Fe4IrRhSi2 in P-4m2 / DFT-PBEsol / energy of formation: -0.39 eV per atom
Al8Ru2Ni3Rh3 in P4mm / PET-OMat-S (machine-learned potential) / volume: 13.0 Å³ per atom
Zr2Si3C2Ge3 in R3m / PET-MAD-S 1.6 (machine-learned potential) / energy of formation: 0.17 eV per atom
VMo2 in P21/m / DFT-PBEsol / density of states within about 0.2 eV of the Fermi level: 0.610 states/eV per atom / energy relative to the I4/mmm structure: 35.39 meV/atom
Sc3Ni4Zn2 in C2/m / PET-OMat-S (machine-learned potential) / bulk modulus: 105 GPa
IrPt2PdSi4 in Pm, +1% biaxial strain in the (010) plane / r2SCAN+rVV10 / density of states within about 0.2 eV of the Fermi level: 0.215 states/eV per atom
MgCu4Sn-type Ni4LuMg / DFT-PBEsol / density of states within about 0.2 eV of the Fermi level: 0.851 states/eV per atom
RuCuZn2 in P4/mmm / DFT (r2SCAN) / density of states within about 0.4 eV of the Fermi level: 0.577 states/eV per atom / energy relative to the Fm-3m order: 16.86 meV/atom
CdNiCu4 in P4/mmm / hybrid DFT (HSE06) (remark: doubtful: it includes the strain energy of another functional's geometry) / energy of formation: 0.08 eV per atom
C12H8Br2CuN4 in P-1 / N12 / largest spin moment on one atom: 0.441 μB
Nb10Ge7 in P-31m / r2SCAN+SOC / volume: 16.7 Å³ per atom
RhIr3La2Ge4 in P-4m2 / DFT (r2SCAN) (remark: doubtful: the k-mesh, or the interpolation on it, may be too coarse) / density of states within about 0.2 eV of the Fermi level: 0.533 states/eV per atom